First-principles data

r2SCAN + one-dimensional multiphonon theory with HSE06 coupling run on w-AlN, As-on-Al substitution (As_Al), total spin moment of 0 μB in the 0 charge state and 1 μB in the -1 charge state (remark: one charge is never the lowest (negative U); the carrier changes its orbital on the way; from an extrapolated curve; depends on where the coupling is taken; such values missed their lab check badly, and real capture can be far faster) finished: direct NMP electron capture cross section, 300 K, charge state 0 = 6.8e-16 cm²